Simulation summary

## Nb8Ta (space group I4/mmm, No. 139)
r2SCAN results
bulk resistivity times mean free path along the axis where the product is largest: 5.22 ×10⁻¹⁶ Ω m²

## InMg11La (space group C2/m, No. 12)
r2SCAN results
bulk resistivity times mean free path along the axis where the product is largest: 25.6 ×10⁻¹⁶ Ω m²

## Sn2AuP (space group R3m, No. 160)
r2SCAN results
bulk resistivity times mean free path along the axis where the product is largest: 14.1 ×10⁻¹⁶ Ω m²

## AlInMg2 (space group Pmmm, No. 47)
r2SCAN results
bulk resistivity times mean free path along the axis where the product is largest: 8.84 ×10⁻¹⁶ Ω m²

## Au3AgCa2Ge4 (space group P-4m2, No. 115)
r2SCAN results
bulk resistivity times mean free path along the axis where the product is largest: 19.4 ×10⁻¹⁶ Ω m²

## AlTiSc4 (space group Cmmm, No. 65)
r2SCAN results
bulk resistivity times mean free path along the axis where the product is largest: 43.0 ×10⁻¹⁶ Ω m²

## Al3CuScY2Ge2 (space group Amm2, No. 38)
r2SCAN results
bulk resistivity times mean free path along the axis where the product is largest: 26.9 ×10⁻¹⁶ Ω m²

## Ac2Ir5B4 (space group Fmmm)
r2SCAN results
bulk resistivity times mean free path along the axis where the product is largest: 66.3 ×10⁻¹⁶ Ω m²

## V4TaSb4 (space group I4/m, No. 87)
r2SCAN results
bulk resistivity times mean free path along the axis where the product is largest: 72.6 ×10⁻¹⁶ Ω m²

## RuCo3Y2 (space group P63/mmc, No. 194)
r2SCAN results
bulk resistivity times mean free path along the axis where the product is largest: 28.8 ×10⁻¹⁶ Ω m²

## Ga4RhCo3 (space group Pmmm, No. 47)
r2SCAN results
bulk resistivity times mean free path along the axis where the product is largest: 20.8 ×10⁻¹⁶ Ω m²

## AuCu4Pd7 (space group P-3m1, No. 164)
r2SCAN results
bulk resistivity times mean free path along the axis where the product is largest: 15.5 ×10⁻¹⁶ Ω m²